Computed values

Ta4TiW5 (P4/mmm) / r2SCAN meta-GGA / calculated band gap: 0.00 eV
niobium tungsten tin phosphide (NbWSnP) (Imm2, no. 44) / DFT (PBEsol) / Poisson's ratio ν<sub>H</sub> in the Hill approximation: 0.324 / polycrystalline P-wave velocity: 5.124 km s⁻¹ / transverse wave speed c<sub>T</sub> in a polycrystalline solid: 2.613 km s⁻¹ / Debye temperature (elastic): 336.3 K
yttrium zinc aluminum silicide (Y<sub>3</sub>ZnAl<sub>3</sub>Si<sub>2</sub>) (P-62m, no. 189) / HSE06 hybrid DFT / ΔH<sub>f</sub>: -0.66 eV/atom
AuCu<sub>4</sub>Sn<sub>3</sub> intermetallic (Pmm2, no. 25) / HISS+SOC / calculated band gap: 0.00 eV